Simulation summary

| Formula | Space group | measured | Method | Bulk modulus [GPa] |
|---|---|---|---|---|
| zinc-blende GaN | - | GaN (hexagonal, P63mc): bulk modulus 188 GPa | DFT-PBE | 170 |
| Cu3Ru | P-6m2, #187 | - | MACE-MPA-0 (machine-learned potential) | 159 |
| NiCo2RuSi8 | R3m, #160 | - | PET-OMat-S (machine-learned potential) | 150 |
| CuPt-ordered GaInP2 | R3m, #160 | - | DFT-PBEsol | 73 |